Calculated properties

[DFT-r2SCAN] SrPt₂ZnGa₂ (P3̄m1, trigonal): hyperbolic bandwidth = 1.39 eV, mean interband ε″ (800–2500 nm) = 16